First-principles data

| Formula | Space group | Theory | Real part ε_1 of the complex permittivity for 633 nm light | Absorptive part ε_2 of the complex permittivity for 633 nm light |
|---|---|---|---|---|
| Ni₅IrZn₄ | P4/mmm, #123 | r²SCAN | -9.5 | 20 |